HfF4(100), top Hf atom (originally bonded to 6 F) carrying 3 OiPr (the surface has 3 F fewer), 1.52 nm² cell
functional: r2SCAN+rVV10
remark: a state may be metastable
QTAIM charge of the Hf atom: 2.77 e
overall QTAIM (Bader) charge of the ligands: -1.74 e
outward relaxation of the Hf atom: 0.19 Å
shortest Hf–surface bond length: 2.19 Å
no. of Hf-surface bonds left: 4

HfO2(-111) (monoclinic, chlorinated surface, 9.2 Cl/nm²), top Hf atom (originally bonded to 4 O and 3 Cl) carrying 4 SCH3 (the surface has 4 Cl fewer), 1.31 nm² cell
functional: r2SCAN+rVV10
remark: includes the strain of a crowded layer
QTAIM charge of the Hf atom: 2.38 e
overall QTAIM (Bader) charge of the ligands: -2.16 e
outward relaxation of the Hf atom: 1.89 Å
shortest Hf–surface bond length: 2.03 Å
no. of Hf-surface bonds left: 1

fluorinated m-HfO2(-111) with 18.3 F/nm², top Hf atom (originally bonded to 6 F; already out on the surface, 6.3 Å from its lattice site) carrying 1 NH3, in a rebuilt form of the surface, 1.31 nm² cell
functional: r2SCAN+rVV10
remark: the surface has many rebuilt forms, and lower ones may exist; the surface is metastable, as it has a lower form
QTAIM charge of the Hf atom: 2.84 e
overall QTAIM (Bader) charge of the ligands: 0.16 e
outward relaxation of the Hf atom: -0.58 Å
shortest Hf–surface bond length: 2.11 Å
no. of Hf-surface bonds left: 4